Simulation summary

When the etch step (*Si)2(*SiH)SiH + H2(g) → (*Si)(*SiH)SiH2 + *SiH (H2 breaking the Si-Si back bond) on Si(100)-(2×1):H with one H on each dimer atom (lateral cell area of 1.18 nm²) is calculated with RPBE//r2SCAN+rVV10 (remark: r2SCAN+rVV10 missed its lab check on barriers), the reaction barrier with respect to the adsorbed reactant is 2.58 eV, the TS energy relative to separated reactants is 2.66 eV, the reverse activation energy is 1.85 eV and the overall barrier (largest rise from any state to a later one) is 2.66 eV.
When the reaction O-SiCl3* + H → O-SiCl2* + HCl (ligand's removal by a hydrogen atom; following O-H* + SiCl4 → O-SiCl3* + HCl; the grafted Si is bonded to one O of the surface) on OH-terminated α-cristobalite SiO2(101), 4.9 single SiOH/nm² (1.63 nm² slab cell) is calculated with rev-vdW-DF2//r2SCAN+rVV10 (remark: not checked against measurements), the activation energy with respect to the adsorbed reactant is 0.40 eV, the transition state energy with respect to the isolated reactants is 0.31 eV, the reverse barrier from the adsorbed products is 0.54 eV and the E_a,overall incl. desorption (largest energy increase from any state to a later one) is 0.40 eV.